DFT results

rev-vdW-DF2 run on the reaction NH3* + I* → NH2* + HI* on Al-terminated γ-TiAl(110) (remark: not checked against measurements) finished: ΔEr (each adsorbed species calculated separately) = 1.04 eV
DFT-r2SCAN run on Σ = 19 (532)[-111] symmetrical tilt GB in fcc Al finished: largest interstitial void radius, measured to the nearest nucleus = 2.33 Å
RPBE on rescaled rev-vdW-DF2 geometries run on IrSi(011) slab with one As atom substituted at the Ir site 3.5 Å below its Si-terminated surface, indexed with b < a < c (remark: the same calculation in rev-vdW-DF2 missed its lab check on pure metals; a whole plane shifted sideways, so it may depend on the slab's size) finished: reaction energy of As-for-Ir substitution by AsH3 gas, with 3/2 H2(g) and solid Ir as by-products = 1.87 eV
B3LYP-D4/C-PCM run on the first transition state in the aqueous cleavage of the Si-N bond of Si(NH2)F2-NHSiH3 (a cluster model of silicon nitride) by HF2⁻, 3 further explicit waters, etchant at 1 mol/L, associative path; at this point: Si-F forms and H transfer finished: distance between the central Si and the leaving N = 1.694 Å, absolute value of the imaginary frequency = 123 cm-1, r(Si–F, forming) = 2.401 Å, angle of the bond being formed to the leaving-group bond = 81 deg